compound  symmetry  system  method  remark  result
clean MgO(100)  -  F atom (bonded to 2 Mg of the surface) of reacted XeF2 (split into Xe (with no bond to the surface) and 2 × F (on Mg)), coverage 0.71 per nm²  r²SCAN ΔSCF on r²SCAN+rVV10 geometries  not checked against measurements; other products may be lower  F 1s XPS chemical shift referenced to the F atom bonded to Xe in the free XeF2 molecule -3.63 eV; F 1s BE shift, initial-state part (reference: F bonded to Xe in gas-phase XeF2) -3.55 eV; final-state relaxation contribution to the F 1s chemical shift from fluorine bonded to xenon in the free XeF2 molecule -0.08 eV
ScF3(100) surface at a six-coordinate site  -  top Sc atom (originally bonded to 6 F) carrying 1 HCOO (the surface has 1 F fewer), 1.62 nm² cell  r²SCAN+rVV10  -  Bader charge q of the scandium atom 2.27 e; total Bader charge on the ligands -0.69 e; outward movement of the Sc atom -0.20 angstrom; minimum Sc-surface bond length 2.00 angstrom; residual coordination number of the Sc atom to the surface 5
gas-phase formation of ZrClF3 and BCl2F from ZrF4 and BCl3 via ligand exchange  -  -  transition-state theory with Eckart tunneling on ωB97M-V//ωB97X-D3(BJ)  not checked against measurements; overstated, as the saddle lies below the reactants  log₁₀ of the rate coefficient in cm³ molecule⁻¹ s⁻¹ at 100 °C in the high-pressure limit -12.3; log₁₀ of the rate coefficient in cm³ molecule⁻¹ s⁻¹ at 200 °C in the high-pressure limit -12.6; log₁₀ of the rate coefficient in cm³ molecule⁻¹ s⁻¹ at 300 °C in the high-pressure limit -12.8; log₁₀ of the rate coefficient in cm³ molecule⁻¹ s⁻¹ at 400 °C in the high-pressure limit -12.9
In-Zn-O in the amorphous phase (In:Zn at. ratio 1:1)  -  In atom (bonded to 6 O; 3.84 Å from the defect) at an O vacancy with one H 2.0 Å away (charge -1; as H on metal; the missing O was bonded to 3 In and 1 Zn; the metals nearest to the vacant site are Zn at 1.5 Å, In at 2.0 Å, In at 2.3 Å, In at 2.8 Å and In at 3.0 Å)  HSE06 on r²SCAN geometries  such values missed their lab check, which had only other elements; a learned potential made the glass; it may ionize in a larger cell; metals trap two of the electrons, and in HSE06 such forms are almost never as stable as charge +1  ¹¹⁵In NQCC (C_Q) 256 MHz
clean Ta-terminated θ-TaN(0001)  -  ordered monolayer of the carboxylic acid C7H6O2 (R-COOH → RCOO* + ½ H2, R = phenyl), 3.36 molecules per nm², 1 per cell  optB88-vdW on rev-vdW-DF2 geometries  not checked against measurements; the uncoated surface has a lower, rebuilt form; a carboxylate has bent over, and binds through its carbon too  energy of reaction per attached molecule starting from the unfunctionalised substrate and the gas (negative if downhill) -3.73 eV
Si(111), with one OH on each top Si atom  -  ordered monolayer of the silanetriol C12H28O3Si (O-H* + R-Si(OH)3 → O-Si(OH)2R* + H2O, R = dodecyl), 3.91 molecules per nm², 2 per cell  optB88-vdW on rev-vdW-DF2 geometries  this kind of calculation missed its lab check; such changes were mostly too negative; the silanes aren't cross-linked  work function shift ΔΦ on coating (vacuum-level step, excluding band bending) 0.62 eV
amorphous oxide with a metal composition of In:Ga:Zn = 2:3:1  -  O atom (bonded to 1 In and 2 Ga; 3.93 Å from the defect) at an O vacancy with one H 6.0 Å away (charge -1; as H on metal; the missing O was bonded to 1 In and 2 Ga; the metals nearest to the vacant site are In at 2.0 Å, Zn at 2.3 Å, Ga at 2.5 Å, Ga at 3.0 Å and In at 3.1 Å)  LAK on r²SCAN geometries  such values missed their lab check; a learned potential made the glass; it may ionize in a larger cell; metals trap two of the electrons, and in HSE06 such forms are almost never as stable as charge +1  C_Q (e²qQ/h) of ¹⁷O 5.01 MHz
cubic ZnTe  -  silicon replacing zinc (SiZn), neutral, Si relaxed off the site, like an interstitial beside a vacancy, 1e20 defects/cm³  PBEsol (partly with r²SCAN force constants) + T-matrix and Boltzmann transport  the same calculation in r2SCAN missed its lab check  mean phonon-defect scattering rate τ⁻¹ at 0.5 THz from the force-constant perturbation V_K alone 0.21 ns⁻¹; mean phonon-defect scattering rate τ⁻¹ at 1 THz from the force-constant perturbation V_K alone 8.9 ns⁻¹; mean phonon-defect scattering rate τ⁻¹ at 1.5 THz from the force-constant perturbation V_K alone 58 ns⁻¹; mean phonon-defect scattering rate τ⁻¹ at 2 THz from the force-constant perturbation V_K alone 65 ns⁻¹
W  Im-3m  ordered alloy with Ir on 1 of 16 W sites, neutral W15Ir cell of symmetry Pm-3m, in tension along [100], other stresses relaxed  r2SCAN meta-GGA  -  stored elastic energy at 1% elongation 1.9 meV per atom; stored elastic energy at 2.5% elongation 11.4 meV per atom; stored elastic energy at 5% elongation 42.3 meV per atom; stored elastic energy at 7.5% elongation 87.3 meV per atom; stored elastic energy at 10% elongation 141.2 meV per atom; stored elastic energy at 12.5% elongation 198.7 meV per atom
V_Si on Si-terminated C11b MoSi2(101)  -  ideal cut, lowest-energy termination  r²SCAN + transition-state theory with r²SCAN vibrations  this method missed its lab check on pure metals' adatoms; this ideal face wouldn't be stable in equilibrium  log10 D_defect (cm²/s) at 300 °C, ∥ [010] -10.7
Pd diffusion in bulk Rh  -  -  r2SCAN meta-GGA  this method missed its lab check  overall diffusion activation energy (migration plus any defect formation) 3.57 eV
amorphous-phase CaMgSi2O6  -  one He atom, at one cell's bottleneck, in a ring of 2 Ca, 1 Mg, 1 Si and 4 O atoms, centred 1.98 Å from the nearest atom of the undisturbed glass, closest contact He to Ca 2.15 Å  r²SCAN+rVV10  not checked against measurements; a learned potential made the glass  E_a for permeation (highest transition state on the easiest route through the glass vs. the free gas) 0.65 eV; migration energy E_m (deepest site to the peak of the lowest-barrier path across the glass) 0.62 eV; zero-point energy correction to the permeation barrier 0.07 eV
(CH3)3CNH2 on Ir(111) + 2.5 Me-amd/nm² precoverage  -  1.61 nm² cell, Me-amd: N,N'-dimethylacetamidinate  optB88-vdW//rev-vdW-DF2  the same calculation in rev-vdW-DF2 missed its lab check on clean surfaces; the clean surface's cell may differ in width  change in adsorption energy relative to the clean surface (positive = weaker binding) 0.46 eV
Br at the bcc Mo Σ5 (310)[001] symmetric tilt GB  -  one solute atom per 0.78 nm²  r2SCAN meta-GGA  only its sign was checked against measurements  solute-induced change in the work of separation per solute atom in the Rice-Wang model, lowest-energy site on either fracture surface (negative = embrittling) -5.10 eV; segregation-induced change in ideal work of fracture per unit area, solute at its most stable site on either fracture surface -1.04 J m⁻²
amorphous oxide with a metal composition of In:Ga:Zn = 1:2:1  -  O atom (bonded to 1 In, 1 Ga and 1 Zn; 3.27 Å from the defect) at an O vacancy (charge +2; the missing O was bonded to 2 Ga and 2 Zn; nearest metals Ga at 2.1 Å, Zn at 2.2 Å, Zn at 2.5 Å, Ga at 2.6 Å and Ga at 3.4 Å)  r2SCAN meta-GGA  such values missed their lab check; a learned potential made the glass  C_Q (e²qQ/h) of ¹⁷O 2.61 MHz; EFG tensor asymmetry 0.67
Mo occupying a Ni site at the coincidence-site-lattice Σ5 (310)[001] symmetric tilt boundary in fluorite NiSi2  -  one solute atom per 0.92 nm²  DFT (PBEsol)  not checked against measurements; may depend strongly on the coverage; the fracture surfaces are metastable; the cut leaves faces that lie above the crystal's plain ones  effect of solute on work of separation, per solute atom, Rice-Wang (positive = cohesion-enhancing, negative = embrittling), without solute rearrangement to other surface sites 0.43 eV
MoN  Pnma, no. 62  vacancy-mediated migration of vanadium, on Mo's site, paired with a vacancy of Mo, axes b < c < a  r2SCAN meta-GGA  not checked against measurements; the perfect host can distort, which makes this less sure  solute–vacancy binding enthalpy at 0 K (positive when the pair is bound) 0.00 eV
amorphous oxide with a metal composition of In:Ga:Zn = 3:2:1  -  O atom (bonded to 2 Ga and 1 Zn at 1.82 to 2.18 Å), defect-free, quenched sample 5  r2SCAN meta-GGA  such values missed their lab check; a learned potential made the glass  C_Q (e²qQ/h) of ¹⁷O 4.79 MHz; EFG tensor asymmetry 0.41
the aqueous cleavage of the Si-Ge bond of Si(OH)3-Ge(GeH3)3 (a cluster model of SiGe) by HF  -  3 further explicit waters, etchant at 1 mol/L, associative path  r²SCAN-D4/SMD//B3LYP-D4  this method missed its lab check  product-complex free energy at 25 °C, referenced to the free reactants -87.0 kJ mol⁻¹
m-ZrO2  -  germanium-chlorine pair (GeZr–ClO), charge 0, spin 1/2, on the O site with 3 Zr at a mean 2.09 Å, about C1 symmetry, nucleus: O with 1 Ge at 1.86 Å and 3 Zr at 2.15 to 2.29 Å, 1.86 Å from the atom with the most spin  r²SCAN on HSE06 geometries  this charge is never the stable one; in a test radical the isotropic part was over 25% off the all-electron value  ¹⁷O isotropic hyperfine coupling constant -46.2 MHz; axial component of the ¹⁷O hyperfine tensor, (A∥ − A_iso)/2 -8.72 MHz
TiSi2  Cmcm  Pt migration by the vacancy mechanism, on Ti's site, paired with a vacancy of Ti, axes a < c < b  optB86b-vdW on r²SCAN geometries  the same calculation in r2SCAN missed its lab check  activation energy of diffusion at a fixed vacancy concentration 3.52 eV
In-Ga-O in the amorphous phase (In:Ga at. ratio 1:5)  -  O atom (bonded to 3 Ga at 1.88 to 1.90 Å) (the lower in coupling of 2 such), defect-free, quenched sample 7  HSE06 on r²SCAN geometries  such values missed their lab check; a learned potential made the glass  C_Q (e²qQ/h) of ¹⁷O 5.28 MHz
uncoated rutile-phase TiO2(110)  -  ordered monolayer of the sulfonic acid C18H38O3S (R-SO3H → RSO3* + H*, R = octadecyl, H* on a surface anion), 5.23 molecules per nm², 2 per cell  rev-vdW-DF2  this kind of calculation missed its lab check; sensitive to the slab's thickness; such tilts were far too large; not every molecule is bonded to the surface; protons moved, so the layer isn't quite the equation's product  average tail tilt angle from the surface normal 26 deg
CH3CH2I(ads) → CH3CHI(ads) + H(ads) on Ru(0001) at a PhEt precoverage of 1.3 nm⁻²  -  1.59 nm² cell, PhEt: ethylbenzene  rev-vdW-DF2  this method missed its lab check on clean surfaces' barriers; the clean surface's cell may differ in width; the clean surface's value is doubtful; further bonds break past the saddle; the top lies below the separated reactants or products  ΔΔE_TS (covered − clean, each vs. gas phase) 0.99 eV
α-cristobalite SiO2(101) with 4.9 single silanols per nm²  -  band of the O-H stretch of weakly hydrogen-bonded OH bonded to Si (the lower in wavenumber of 2 such; 2 modes per cell) at the reacting site before the step O-H* + HfI4 → O-HfI3* + HI, 1.6 nm² cell  HSE06-D3(BJ)  not checked against measurements  surface-normal component of the infrared intensity per cell 46 km/mol
pristine copper (111) substrate  -  surface Cu atom (bonded to 9 Cu, and to C and Co of the adsorbate; 0.1 Å above the adsorbate-free surface's top heavy atom; one of 2 alike) beside intact adsorbed Co(CO)3(NO), coverage 1.14 per nm²  RPBE ΔSCF on r²SCAN+rVV10 geometries  its lab check passed, but had no case like this  Cu 2p3/2 binding energy (referenced to the Fermi level, calibrated to one measured line) 932.68 eV; copper 2p3/2 core-electron binding energy shift (ΔCEBE) from the same level in the substrate -0.13 eV
amorphous-phase Si2N2O  -  reaction Si-N + H2S → Si-SH + H-N of one molecule with one Si-N bond, mean over 3 typical bonds  PBE0-D3(BJ) on r²SCAN+rVV10 geometries  barely checked against measurements; a learned potential made the glass; probably about 0.2 eV too low, to judge by coupled cluster on molecules; many such bonds gave no path; at some sites the attacked bond doesn't fully break  saddle-point energy (isolated molecule + pristine glass taken as zero) 3.64 eV; reaction barrier measured from the molecule's most stable state beside the bond 2.89 eV
alpha-Ge  -  manganese at a substitutional site (MnGe), at the measured lattice, charge -1, spin 2, about Cs symmetry, nucleus: Ge with 4 Ge at 2.43 to 2.46 Å, 4.02 Å from the atom with the most spin, mean of 2 alike  PBEsol on HSE06 geometries  the isotropic part lacks core polarization  ⁷³Ge isotropic HF parameter a -4.28 MHz; ⁷³Ge axial hyperfine parameter b (defined by A∥ = a + 2b) -0.18 MHz
B1 PbS  -  carbon replacing sulfur (CS)  r²SCAN+rVV10  -  Bader charge of the C atom in charge state +2 -0.69 e; Bader charge of the C atom in charge state -2 -1.40 e
ordered AlSb0.5As0.5  P-4m2, no. 115  palladium replacing aluminum (PdAl), an ordered alloy  DD-RSH-CAM  -  zero-phonon line for hole capture in charge state -1 0.78 eV; lattice relaxation energy for hole capture by the -1 charge state 0.22 eV; mean phonon energy of the q → q + 1 hole-capture transition with q = -1 23 meV; lower-bound estimate of the Huang–Rhys parameter S for hole trapping in charge state -1 9.5; classical energy barrier for hole capture by multiphonon emission at charge -1 0.36 eV; peak photon energy emitted if hole capture by the -1 charge state is radiative 0.56 eV
GaN(0001), with three Cl for every four top Ga atoms  -  one impact of a neutral 25 eV Kr atom, incident along the normal, on a line that passes 1.42 Å from Cl 1.8 Å above the top and 0.16 Å from Ga 0.1 Å below the top, slab at 0 K, depths below the host's highest atom, negative above it  r²SCAN molecular dynamics  one trajectory, not a mean  depth coordinate of the projectile at time 66.5 fs -1.40 angstrom; depth coordinate of the projectile at time 145.1 fs -1.64 angstrom; depth coordinate of the projectile at time 209.7 fs -2.83 angstrom; depth coordinate of the projectile at time 285.5 fs -4.70 angstrom; depth coordinate of the projectile at time 330.4 fs -6.00 angstrom
acid hydrolysis of the Si–O bond in the SiO2 cluster model Si(OSiH3)(OH)2-OSiH3 by aqueous H3O⁺  -  1 further explicit water, etchant at 1 mol/L, associative path  ωB97M-V/SMD//B3LYP-D4  this method missed its lab check; the change with temperature is unreliable; with so few waters the barrier may be far off  overall free-energy barrier ΔG‡ (80 °C, largest climb from the reactants or any earlier minimum) 88.1 kJ mol⁻¹; log10 of the Eyring rate constant per bond (s⁻¹) at 80 °C and 1 M etchant -0.2; overall free-energy barrier ΔG‡ (160 °C, largest climb from the reactants or any earlier minimum) 101.4 kJ mol⁻¹; log10 of the Eyring rate constant per bond (s⁻¹) at 160 °C and 1 M etchant 0.7